DFT results

When an As_S center (site 2 of 3) in Cd₄S₃Te (space group R3m) (1 of 12 replaced) is calculated with DFT (LDA) (remark: doubtful: the moment doesn't fit the electron count, so bands are partly filled on this k-mesh), the total magnetic moment per cell is 0.560 μ_B and the max. atomic spin moment m_s is 0.057 μ_B.